Simulation summary

crystal & space group & method & remark & result & experimental value \\
\hline
rutile GeO2 & P42/mnm & PBEsol & - & c$_{33}$ 535.9 GPa; c$_{44}$ 141.8 GPa; Poisson's ratio from the Hill-averaged bulk and shear moduli 0.258; aggregate compressional wave velocity V$_P$ 8.124 km s⁻¹; transverse acoustic velocity v$_T$ in polycrystalline form 4.637 km s⁻¹; Debye temperature from elastic constants 726.3 K & C33 = 599.4 GPa (rutile structure, 298 K), C44 = 161.5 GPa (rutile structure, 298 K), Poisson's ratio = 0.26 (tetragonal), longitudinal speed of sound = 8.56 km/s (rutile, 298 K), transverse speed of sound = 4.9 km/s (rutile, 298 K), Debye temperature = 870 K (tetragonal) \\
TiPdZn$_2$ & P4/mmm, no. 123 & PBEsol & - & ρ 8.223 g/cc; mean nearest-neighbour distance 2.626 angstrom; unit-cell edge length a 2.995 angstrom; unit cell dimension c 6.419 angstrom; average of the 8 shortest interatomic distances from the Pd site 2.593 angstrom & - \\
Co$_3$Cu$_3$Sn$_2$ & R-3m, no. 166 & PBE & - & E$_f$ 0.11 eV/atom & - \\
NaYMn$_2$O$_6$ & P-6m2, no. 187 & SevenNet-l3i5 (machine-learned potential) & - & lowest zone-center optical phonon frequency (negative if imaginary) -249.3 cm-1 & - \\
ScBr$_2$ & Fm-3m, no. 225 & PBEsol & - & E$_f$ -1.39 eV/atom & - \\
ordered Zr$_{0.25}$Ti$_{0.75}$WSi$_2$ & Pm, no. 6 & LDA & doubtful: it includes the strain energy of another functional's geometry & E$_f$ -0.44 eV/atom & - \\
InGa$_3$Al$_2$As$_6$ & P3m1, no. 156 & PBEsol & doubtful: the gap is so narrow that the bands may be inverted & effective mass of electrons 0.05 mₑ & - \\
MnZn & Pm-3m, no. 221 & PBE & - & total magnetic moment per atom 1.42 μB per atom & - \\